First-principles data

TiNb5C6 in C2/m by r2SCAN -> absorption of a small sphere in water (400 to 700 nm) 16 μm²/μm³, absorption of a small sphere in water (700 to 1350 nm) 8.8 μm²/μm³
Y3Pt3InSn2 in Amm2 by r2SCAN -> absorption of a small sphere in water (400 to 700 nm) 13 μm²/μm³, absorption of a small sphere in water (700 to 1350 nm) 4.4 μm²/μm³